Calculated properties

The (Ge_Si + Zn_Si) complex in silicon (charge 0, spin 1, about Cs symmetry, nucleus: Si with 3 Si at 2.33 to 2.35 Å and 1 Zn at 2.44 Å, 3.92 Å from the atom with the most spin, mean of 2 alike) was studied in DFT-HSE06 (remark: the ground state is unsure; the isotropic part lacks core polarization), where its isotropic hyperfine constant a(²⁹Si) equals -38.2 MHz and its anisotropic ²⁹Si hyperfine constant b (A∥ = a + 2b) equals -15.0 MHz.

The V_Si defect in zinc blende Si0.5Ge0.5 (an ordered alloy, charge -2, spin 1, about C3v symmetry, nucleus: Si with 4 Ge at 2.40 to 2.41 Å, 2.41 Å from the atom with the most spin, mean of 3 alike) was studied in DFT-HSE06 (remark: the ground state is unsure; rough, as it's sensitive to the k-mesh; the isotropic part lacks core polarization), where its isotropic hyperfine constant a(²⁹Si) equals -2.90 MHz and its anisotropic ²⁹Si hyperfine constant b (A∥ = a + 2b) equals -1.08 MHz.

The Sc_Si defect in alpha-quartz silica (charge +1, spin 1, about C1 symmetry, nucleus: Si with 4 O at 1.59 to 1.67 Å, 3.96 Å from the atom with the most spin) was studied in PBEsol on HSE06 geometries (remark: a lower, rearranged state exists; the isotropic part lacks core polarization), where its isotropic hyperfine constant a(²⁹Si) equals 13.4 MHz and its anisotropic ²⁹Si hyperfine constant b (A∥ = a + 2b) equals -0.45 MHz.

Within PBEsol on HSE06 geometries, the (As_Si + O_i) complex in 4H-silicon carbide (4H polytype, charge 0, spin 1/2, on the quasi-cubic site of Si, about C1 symmetry, nucleus: Si with 1 O at 1.63 Å and 3 C at 1.85 to 1.87 Å, with the most spin) (remark: this charge is never the stable one; probably depends on the cell's size; the isotropic part lacks core polarization) is found to have an isotropic hyperfine constant a(²⁹Si) of -97.9 MHz and an anisotropic ²⁹Si hyperfine constant b (A∥ = a + 2b) of -14.5 MHz.

The (B_Si + H_i) complex in sinoite (disilicon dinitride oxide) (charge -1, spin 1/2, about C1 symmetry, nucleus: Si with 1 O at 1.63 Å and 3 N at 1.72 to 1.73 Å, 2.84 Å from the atom with the most spin) was studied in DD-PBE0 on HSE06 geometries (remark: this charge is never the stable one; the isotropic part lacks core polarization), where its isotropic hyperfine constant a(²⁹Si) equals -1.83 MHz and its anisotropic ²⁹Si hyperfine constant b (A∥ = a + 2b) equals -0.52 MHz.

The Ti_i defect in beta-silicon nitride (charge +2, spin 1, about S6 symmetry, nucleus: Si with 4 N at 1.72 to 1.75 Å, 4.54 Å from the atom with the most spin, mean of 6 alike) was studied in DFT-HSE06 (remark: the isotropic part lacks core polarization), where its isotropic hyperfine constant a(²⁹Si) equals -0.33 MHz and its anisotropic ²⁹Si hyperfine constant b (A∥ = a + 2b) equals -0.14 MHz.